Computed values

According to HSE06 on r2SCAN geometries, an O atom (bonded to 1 In and 2 Ga; 3.93 Å from the defect) at interstitial H (charge +1; as a hydroxyl; nearest metals Zn at 2.4 Å, Zn at 2.5 Å, In at 2.6 Å, Ga at 2.6 Å and In at 2.7 Å) in amorphous InGaZnO_x (In/Ga/Zn molar ratio 1/3/2) (remark: such values missed their lab check; a learned potential made the glass) has an electric quadrupole coupling constant C_Q of the O-17 nucleus of 6.66 MHz.
According to r2SCAN on r2SCAN+rVV10 geometries, a Cl atom (in ClHSi; bonded to Si) of the adsorbed product of the step O-H* + O-SiHCl2* → (O)2SiHCl* + HCl (earlier: SiHCl3 binds at O-H and loses Cl as HCl) on (0001)-oriented α-Al2O3 with its surface hydroxylated to 15.3 bridging OH per nm² (coverage 0.73 per nm²) (remark: the product may have lower forms) has a ground-state partial charge on Cl from Bader analysis of -0.79 e, a Cl Bader charge (core-hole state, incl. hole charge) of 0.01 e and an extra electrons in the adsorbate's Bader volumes with the core hole relative to the ground state (overestimate of charge transfer) of 0.17.
At the optB88-vdW//rev-vdW-DF2 level, SiF2I2 on Co/Si-terminated CoSi(100) (remark: the same calculation in rev-vdW-DF2 missed its lab check) shows a surface binding energy of the adsorbate, E_b (negative if bound) of -1.29 eV and a formation energy referenced to gas-phase HF, SiH4, HI and H2 of -5.18 eV.
According to r2SCAN on r2SCAN+rVV10 geometries, one Kr atom in ordinary-density a-SiO2 constructed with a bond-switching algorithm (at one cell's lowest site, centred 3.2 Å from the nearest atom of the undisturbed glass, closest contact Kr to O 3.24 Å) (remark: not checked against measurements; the glass is a bond-switching model) has a dissolution energy (referenced to the free gas, negative if favorable) of -0.04 eV.
According to scalar-relativistic MP2, an isolated pair of neutral Sb and Pb atoms (lowest electronic state found, classical scattering by the repulsive part of the potential, by centre-of-mass energy) (remark: not checked against measurements) has a MTCS at 100 eV of 5.96 Å² and a MTCS at 300 eV of 3.97 Å².
According to HSE06 on r2SCAN+rVV10 geometries, gadolinium- and fluorine-doped Hf0.5Zr0.5O2 in the nonpolar Pbcn o-phase (3.12% of cation sites and 1.56% of anion sites, respectively) (stress-free, one quasi-random Zr16Hf15GdO63F cell) (remark: not checked against measurements; 4f levels left out) has a HOMO offset relative to the polar orthorhombic Pca2_1 phase, with levels aligned at the anions of -0.31 eV and an E_CBM − E_CBM(polar Pca21 phase), aligned at the anions of 0.20 eV.
At the PBEsol + Boltzmann transport level, hcp Ca (P63/mmc) shows an electron mean free path in the a direction at 295 K, as the ρλ product over the electron-phonon resistivity of 28.6 nm, an electron mean free path λ along c at 295 K, from the ρλ product and the phonon-limited resistivity of 20.8 nm, a current-weighted electron MFP along a at 295 K of 32.6 nm and an electron mean free path along [001], weighted by contribution to the current, at 295 K of 23.4 nm.
According to r2SCAN-D4//ωB97X-D3(BJ), the reaction of SiHCl3 with HCOOH to form SiCl3OCHO and H2 in the gas phase (remark: the same calculation in ωB97M-V missed its lab check on activation energies) has an enthalpy barrier at 298 K with respect to the free reactants on the singlet potential energy surface of 78.3 kJ/mol.
According to r2SCAN+rVV10, a Si dangling bond (backed by two Si and one Ge, a centre of the Pb family) near the interface of SiO2 layer on Si0.75Ge0.25(001) strained to match silicon in-plane (0.9 Å into the Si0.75Ge0.25 from interface 1, total charge 0, reaction: Si-H + HF → Si-F + H2) (remark: one path at one site in one model; the products have a lower arrangement; not checked against measurements) has a final-state energy relative to the isolated neutral passivated site and gas-phase HF of -0.95 eV.
At the optB88-vdW//rev-vdW-DF2 level, the reaction Rh(cod)(Cp)* → Rh(cod)* + (Cp)* on Rh(111) precovered with 3.8 NH per nm² (1.57 nm² cell, cod: 1,5-cyclooctadiene) (remark: the same calculation in rev-vdW-DF2 missed its lab check on clean surfaces' barriers; only an estimate, as no saddle converged) shows an activation energy from the adsorbed reactant of 1.01 eV.
According to scalar-relativistic ωB97M-V, an isolated Sc⁰–Tl⁰ atom pair (lowest electronic state found, relative to the separate atoms) (remark: not checked against measurements) has a V(r = 0.7 Å) of 747.7 eV, a V(r = 0.8 Å) of 448.9 eV and a V(r = 0.9 Å) of 281.6 eV.
At the r2SCAN+rVV10 level, Ge-substituted ZrO2 with the tetragonal P42/nmc structure and an Ge cation fraction of 6.25% (clamped to the polar phase's (001) plane at -2% biaxial strain, in its own lowest orientation, one quasi-random Zr30Ge2O64 cell) (remark: not checked against measurements) shows a shortest axis of the pseudocubic unit cell of 4.941 angstrom, an intermediate-length cell edge in the pseudocubic setting of 5.119 angstrom and a pseudocubic long-axis length of 5.190 angstrom.
According to rev-vdW-DF2//r2SCAN+rVV10, the reaction SiH3CH3(g) → SiH3* + CH3* (dissociative adsorption) at the two atoms of one dimer (bare Ge and bare Ge) on otherwise H-terminated Si(001)-(2×1) (2.36 nm² cell) (remark: not checked against measurements) has an adsorption energy before reaction (negative if bound) of -0.45 eV and a product energy referenced to the separated reactants of -1.45 eV.
According to RPBE//rev-vdW-DF2, c-[C(CHCH)CHCHCHCH] adsorbed on RuAl(100) with Al termination (remark: the same calculation in rev-vdW-DF2 missed its lab check) has a formation energy relative to CH4(g) and H2(g) of 9.03 eV.
According to LC-ωPBE-D3(BJ)/SMD//B3LYP-D4, the breaking of the Sc-N bond in a cluster model of ScN, Sc(OH)2(H2O)-NHSc(OH)2(H2O), on reaction with HF2⁻ in the aqueous phase (3 further explicit waters, etchant at 1 mol/L, a path on which the metal first binds the new group) (remark: this method missed its lab check; the change with temperature is unreliable; the metal has fewer neighbors than in many solids, so may react far more easily than its film; the metal may hold too few waters; ωB97M-V's barriers on metals are below measured ones; forms with a further bridge, which can be much lower, were left out) has a base-10 logarithm of the per-bond Eyring rate in s⁻¹ at 80 °C and an etchant concentration of 1 mol L⁻¹ of 5.4.
According to r2SCAN, H on As's site in zinc-blende AlAs (F-43m) (charge +2, H relaxed off the site) has an on-site spring constant k_min of hydrogen in the most compliant direction of 1.7 eV/Å², an intermediate principal on-site spring constant k_mid of hydrogen of 2.1 eV/Å² and an on-site spring constant k_max of hydrogen in the direction of greatest stiffness of 2.4 eV/Å².
At the r2SCAN + Landauer transport level, copper impurity at the Σ5 (210)[001] symmetric tilt boundary in fcc iridium (substituting for Ir, 1.21 solute atoms per nm²) (remark: this method missed its lab check on pure metals' clean boundaries; may not be converged) shows a solute contribution to the specific grain boundary resistance of 0.118 fΩ m², an area-specific resistance of 0.574 fΩ m², a mean electron reflectivity of 54.1 % and a specific Landauer conductance (per unit area) of 0.9422 ×10¹⁵ S/m².
At the HSE06 on r2SCAN geometries level, an O atom (bonded to 1 In and 2 Ga at 1.84 to 2.06 Å) in amorphous In-Ga-Zn oxide (In:Ga:Zn = 3:1:1) (defect-free, quenched sample 4) (remark: such values missed their lab check; a learned potential made the glass) shows an electric quadrupole coupling constant C_Q of the O-17 nucleus of 6.30 MHz.
At the optB88-vdW//r2SCAN+rVV10 level, the reaction O-H* + Hf(NMe2)4 → O-Hf(NMe2)3* + HNMe2 (Hf(NMe2)4 = tetrakis(dimethylamido)hafnium) at a full inhibitor layer of (diethylamino)trimethylsilane (bound by SiMe3(NEt2) + H* → SiC3H9* + C4H11N; 2.5 per nm²), less one molecule per cell, on amorphous HfO2 with 6.7 OH per 100 Å² of surface (1.19 nm² cell) (remark: not checked against measurements; includes a rearrangement of the surface; one patch of a glass that a learned potential made) shows a reaction energy to the fully separated products, referenced to the separated reactants of -1.54 eV.
According to optB88-vdW//rev-vdW-DF2, the dissociation of adsorbed CH3CN into adsorbed CH2CN and H on the Al/Co-terminated CoAl(110) surface (remark: the same calculation in rev-vdW-DF2 missed its lab check) has an activation energy from the adsorbed reactant of 1.49 eV and an E_TS relative to the gas-phase reactant of -0.57 eV.
At the TASK level, oxygen vacancy near the Al2O3/Si(001) interface (4.3 Å into the amorphous Al2O3 from interface 1, the upper (001) face of Si against Al2O3, at a site bonded to 3 Al) (remark: one site in one model; one charge is only metastable; includes a wider rearrangement of the stack; not converged with the cell's size; an unsure charge correction; a lower structure may be missing; the same calculation in HSE06 missed its lab check) shows a thermodynamic transition level ε(+2/+1) relative to the Si valence band maximum of 1.84 eV.
At the rev-vdW-DF2 level, CH2NC/CoSi2(111) (Si-terminated) (remark: this method missed its lab check) shows an energy of formation from CH4(g), NH3(g) and H2(g) of 3.47 eV.
At the r2SCAN+rVV10 level, the reaction Ru(chd)(CO)3 → Ru(chd)(CO)2* + CO* (Ru(chd)(CO)3 = tricarbonyl(1,3-cyclohexadiene)ruthenium) at a full inhibitor layer of ethanol (bound by EtOH → C2H5O* + ½ H2; 5.7 per nm²), less one molecule per cell, on bare Ru(0001) (1.57 nm² cell) (remark: the inhibitors move aside, over an unknown barrier) shows a Bader partial charge on the reacting C atom in the transition-state structure of 0.71 e.
At the RPBE//rev-vdW-DF2 level, SiH2SiH2 adsorbed on Ru/Si-terminated CsCl-type RuSi(110) (remark: the same calculation in rev-vdW-DF2 missed its lab check; a bond is so stretched that an adsorbate may be little more than its pieces) shows a formation energy relative to SiH4(g) and H2(g) of -1.07 eV.